Relaxed structures from a DFT study of the reaction Si-H* + SiH2(NMe2)2 → Si-SiH2(NMe2)* + HNMe2 (ligand exchange on a hydrogen-ended surface) on Si(100)-(2×1), with one H on each dimer atom

They can include metastable forms, forms that only their symmetry keeps from distorting, and reference structures, such as a clean host or a free molecule. Many lattices were held, and may come from another functional. Learned potentials proposed many of the starting structures, and made any amorphous part.

A slab (2 C, 31 H, 1 N and 57 Si atoms), relaxed in r2SCAN+rVV10 with the first 32 atoms held:
91
Lattice="10.8715 0 0 0 10.8715 0 0 0 27.5" pbc="T T F"
H 0.806 0.806 6.005
H 6.239 0.804 6
H 1.912 1.912 6.005
H 7.35 1.914 6
H 3.524 3.524 6.005
H 8.957 3.522 6
H 4.63 4.63 6.005
H 10.068 4.632 6
H 0.804 6.239 6
H 6.242 6.242 6.005
H 7.348 7.348 6.005
H 1.914 7.35 6
H 3.522 8.957 6
H 8.959 8.959 6.005
H 4.632 10.068 6
H 10.066 10.066 6.005
Si 0 0 6.928
Si 5.436 0 6.928
Si 2.718 2.718 6.928
Si 8.154 2.718 6.928
Si 0 5.436 6.928
Si 5.436 5.436 6.928
Si 2.718 8.154 6.928
Si 8.154 8.154 6.928
Si 4.077 1.359 8.287
Si 9.513 1.359 8.287
Si 1.359 4.077 8.287
Si 6.795 4.077 8.287
Si 4.077 6.795 8.287
Si 9.513 6.795 8.287
Si 1.359 9.513 8.287
Si 6.795 9.513 8.287
Si 8.13 0.023 9.643
Si 5.459 2.693 9.64
Si 10.849 2.741 9.642
Si 8.177 5.413 9.641
Si 2.694 5.46 9.642
Si 0.021 8.131 9.641
Si 5.413 8.177 9.642
Si 2.744 10.848 9.639
Si 1.364 1.359 10.908
Si 4.077 4.075 10.912
Si 6.797 6.796 10.914
Si 9.511 9.512 10.916
Si 6.793 1.359 11.082
Si 9.511 4.077 11.081
Si 1.356 6.796 11.08
Si 4.077 9.513 11.082
Si 0.008 0 12.219
Si 2.717 2.719 12.227
Si 5.439 5.431 12.223
Si 8.149 8.159 12.234
Si 5.433 0.003 12.485
Si 8.154 2.715 12.482
Si 10.867 5.439 12.481
Si 2.714 8.157 12.48
Si 9.591 1.269 13.703
Si 3.996 1.437 13.724
Si 1.43 4.001 13.716
Si 6.718 4.152 13.722
Si 4.151 6.715 13.705
Si 9.432 6.875 13.723
Si 6.871 9.445 13.729
Si 1.278 9.592 13.721
Si 2.203 0.51 14.94
Si 0.498 2.211 14.931
Si 4.921 3.232 14.937
Si 3.22 4.934 14.93
Si 7.642 5.944 14.938
Si 5.936 7.641 14.924
Si 10.35 8.673 14.936
Si 8.651 10.379 14.962
H 2.58 0.135 16.337
H 0.121 2.596 16.323
H 5.288 2.869 16.338
H 2.849 5.318 16.325
H 8.012 5.572 16.337
H 5.537 7.99 16.319
H 10.736 8.295 16.329
H 7.713 1.721 16.976
Si 8.245 0.34 17.134
H 5.191 9.846 17.551
H 5.521 0.711 17.716
H 9.583 0.372 17.787
H 7.121 8.229 18.142
C 5.737 10.598 18.139
N 7.167 10.357 18.155
H 8.628 8.964 18.727
C 7.54 9.072 18.713
H 5.338 10.575 19.162
H 7.179 8.986 19.746

A slab (2 C, 31 H, 1 N and 57 Si atoms), relaxed in r2SCAN+rVV10 with the first 32 atoms held:
91
Lattice="10.8715 0 0 0 10.8715 0 0 0 27.5" pbc="T T F"
H 0.806 0.806 6.005
H 6.239 0.804 6
H 1.912 1.912 6.005
H 7.35 1.914 6
H 3.524 3.524 6.005
H 8.957 3.522 6
H 4.63 4.63 6.005
H 10.068 4.632 6
H 0.804 6.239 6
H 6.242 6.242 6.005
H 7.348 7.348 6.005
H 1.914 7.35 6
H 3.522 8.957 6
H 8.959 8.959 6.005
H 4.632 10.068 6
H 10.066 10.066 6.005
Si 0 0 6.928
Si 5.436 0 6.928
Si 2.718 2.718 6.928
Si 8.154 2.718 6.928
Si 0 5.436 6.928
Si 5.436 5.436 6.928
Si 2.718 8.154 6.928
Si 8.154 8.154 6.928
Si 4.077 1.359 8.287
Si 9.513 1.359 8.287
Si 1.359 4.077 8.287
Si 6.795 4.077 8.287
Si 4.077 6.795 8.287
Si 9.513 6.795 8.287
Si 1.359 9.513 8.287
Si 6.795 9.513 8.287
Si 8.129 0.023 9.642
Si 5.459 2.693 9.642
Si 10.85 2.741 9.641
Si 8.178 5.411 9.64
Si 2.694 5.459 9.642
Si 0.022 8.132 9.643
Si 5.412 8.179 9.64
Si 2.742 10.849 9.642
Si 1.36 1.359 10.914
Si 4.076 4.074 10.914
Si 6.795 6.796 10.906
Si 9.511 9.514 10.917
Si 6.793 1.357 11.083
Si 9.512 4.073 11.079
Si 1.359 6.796 11.08
Si 4.079 9.515 11.081
Si 10.868 0.007 12.228
Si 2.72 2.714 12.232
Si 5.436 5.439 12.217
Si 8.15 8.151 12.228
Si 8.154 2.714 12.481
Si 10.87 5.434 12.476
Si 2.718 8.159 12.477
Si 5.437 10.87 12.49
Si 9.583 1.278 13.726
Si 4.001 1.436 13.734
Si 1.431 3.999 13.715
Si 6.719 4.159 13.705
Si 4.153 6.719 13.708
Si 9.434 6.867 13.714
Si 6.874 9.43 13.728
Si 1.281 9.595 13.713
Si 2.2 0.51 14.942
Si 0.499 2.215 14.94
Si 4.929 3.246 14.926
Si 3.22 4.936 14.924
Si 7.648 5.937 14.933
Si 5.941 7.633 14.935
Si 10.363 8.661 14.919
Si 8.657 10.363 14.959
H 2.562 0.121 16.338
H 0.128 2.604 16.333
H 5.315 2.921 16.326
H 2.852 5.314 16.321
H 8.022 5.556 16.328
H 5.557 7.987 16.333
H 10.742 8.286 16.315
H 5.599 10.466 16.553
Si 8.303 10.752 17.241
H 4.849 1.002 17.314
C 5.615 0.23 17.445
N 6.923 0.838 17.616
H 9.498 0.573 17.789
H 8.232 9.39 17.86
H 5.321 10.478 18.306
H 6.245 2.639 18.456
C 6.954 1.83 18.677
H 7.95 2.269 18.758
H 6.682 1.406 19.657

A slab (2 C, 31 H, 1 N and 57 Si atoms), relaxed in r2SCAN+rVV10 with the first 32 atoms held:
91
Lattice="10.8715 0 0 0 10.8715 0 0 0 27.5" pbc="T T F"
H 0.806 0.806 6.006
H 6.239 0.804 6
H 1.912 1.912 6.006
H 7.35 1.914 6
H 3.524 3.524 6.006
H 8.957 3.522 6
H 4.63 4.63 6.006
H 10.068 4.632 6
H 0.804 6.239 6
H 6.242 6.242 6.006
H 7.348 7.348 6.006
H 1.914 7.35 6
H 3.522 8.957 6
H 8.959 8.959 6.006
H 4.632 10.068 6
H 10.066 10.066 6.006
Si 0 0 6.928
Si 5.436 0 6.928
Si 2.718 2.718 6.928
Si 8.154 2.718 6.928
Si 0 5.436 6.928
Si 5.436 5.436 6.928
Si 2.718 8.154 6.928
Si 8.154 8.154 6.928
Si 4.077 1.359 8.287
Si 9.513 1.359 8.287
Si 1.359 4.077 8.287
Si 6.795 4.077 8.287
Si 4.077 6.795 8.287
Si 9.513 6.795 8.287
Si 1.359 9.513 8.287
Si 6.795 9.513 8.287
Si 8.131 0.024 9.643
Si 5.461 2.694 9.641
Si 10.849 2.741 9.643
Si 8.178 5.409 9.639
Si 2.694 5.46 9.642
Si 0.023 8.132 9.642
Si 5.413 8.177 9.642
Si 2.741 10.848 9.642
Si 1.357 1.357 10.916
Si 4.079 4.076 10.912
Si 6.795 6.789 10.909
Si 9.513 9.513 10.916
Si 6.796 1.361 11.083
Si 9.511 4.076 11.083
Si 1.358 6.797 11.081
Si 4.077 9.514 11.082
Si 10.866 0.004 12.235
Si 2.723 2.716 12.223
Si 5.436 5.435 12.228
Si 8.155 8.145 12.22
Si 5.44 -0.001 12.482
Si 8.152 2.719 12.488
Si 10.868 5.439 12.48
Si 2.715 8.157 12.481
Si 9.581 1.279 13.731
Si 4.004 1.435 13.721
Si 1.439 4.003 13.706
Si 6.717 4.157 13.727
Si 4.154 6.723 13.716
Si 9.434 6.875 13.724
Si 6.886 9.434 13.705
Si 1.278 9.591 13.724
Si 2.213 0.508 14.936
Si 0.515 2.214 14.923
Si 4.919 3.233 14.936
Si 3.22 4.936 14.93
Si 7.642 5.95 14.942
Si 5.942 7.655 14.932
Si 10.352 8.675 14.94
Si 8.645 10.374 14.967
H 2.583 0.138 16.335
H 0.173 2.61 16.32
H 5.275 2.866 16.339
H 2.84 5.309 16.325
H 8.016 5.574 16.339
H 5.557 8.032 16.325
H 10.735 8.288 16.332
H 6.392 0.456 16.911
Si 7.777 10.824 17.12
H 9.126 3.002 17.375
H 7.385 2.704 17.555
H 7.753 9.513 17.823
C 8.365 2.508 17.998
N 8.589 1.081 18.122
H 10.717 1.113 18.162
C 9.857 0.741 18.74
H 9.956 10.528 18.835
H 8.388 2.982 18.988
H 9.919 1.176 19.746

A slab (2 C, 31 H, 1 N and 57 Si atoms), relaxed in r2SCAN+rVV10 with the first 32 atoms held:
91
Lattice="10.8715 0 0 0 10.8715 0 0 0 27.5" pbc="T T F"
H 0.806 0.806 6.005
H 6.239 0.804 6
H 1.912 1.912 6.005
H 7.35 1.914 6
H 3.524 3.524 6.005
H 8.957 3.522 6
H 4.63 4.63 6.005
H 10.068 4.632 6
H 0.804 6.239 6
H 6.242 6.242 6.005
H 7.348 7.348 6.005
H 1.914 7.35 6
H 3.522 8.957 6
H 8.959 8.959 6.005
H 4.632 10.068 6
H 10.066 10.066 6.005
Si 0 0 6.928
Si 5.436 0 6.928
Si 2.718 2.718 6.928
Si 8.154 2.718 6.928
Si 0 5.436 6.928
Si 5.436 5.436 6.928
Si 2.718 8.154 6.928
Si 8.154 8.154 6.928
Si 4.077 1.359 8.287
Si 9.513 1.359 8.287
Si 1.359 4.077 8.287
Si 6.795 4.077 8.287
Si 4.077 6.795 8.287
Si 9.513 6.795 8.287
Si 1.359 9.513 8.287
Si 6.795 9.513 8.287
Si 8.13 0.024 9.643
Si 5.459 2.694 9.641
Si 10.848 2.741 9.641
Si 8.178 5.411 9.64
Si 2.694 5.459 9.643
Si 0.022 8.131 9.641
Si 5.414 8.176 9.641
Si 2.745 10.847 9.639
Si 1.364 1.359 10.908
Si 4.077 4.074 10.914
Si 6.795 6.791 10.912
Si 9.511 9.511 10.915
Si 6.794 1.36 11.083
Si 9.51 4.074 11.082
Si 1.356 6.794 11.081
Si 4.079 9.513 11.08
Si 0.007 0.001 12.219
Si 2.718 2.716 12.228
Si 5.438 5.43 12.227
Si 8.148 8.152 12.228
Si 5.436 0 12.484
Si 8.152 2.716 12.487
Si 10.865 5.435 12.481
Si 2.719 8.154 12.476
Si 9.596 1.273 13.709
Si 3.998 1.435 13.724
Si 1.43 3.998 13.715
Si 6.715 4.153 13.73
Si 4.153 6.716 13.709
Si 9.428 6.87 13.721
Si 6.873 9.438 13.721
Si 1.287 9.592 13.713
Si 2.207 0.507 14.94
Si 0.505 2.21 14.936
Si 4.917 3.23 14.94
Si 3.217 4.933 14.928
Si 7.636 5.951 14.946
Si 5.929 7.653 14.935
Si 10.366 8.665 14.922
Si 8.663 10.366 14.943
H 2.582 0.127 16.336
H 0.134 2.597 16.33
H 5.275 2.864 16.342
H 2.836 5.311 16.321
H 8.013 5.58 16.344
H 5.514 8.023 16.319
H 10.751 8.286 16.316
H 7.368 1.514 16.989
Si 8.131 0.242 17.095
H 8.497 8.415 17.662
H 9.431 0.541 17.774
N 7.15 10.002 17.956
H 6.893 7.931 18.227
C 7.67 8.7 18.321
H 5.61 0.494 18.36
H 5.159 9.662 18.539
C 5.967 10.39 18.696
H 8.044 8.677 19.357
H 6.158 10.45 19.779
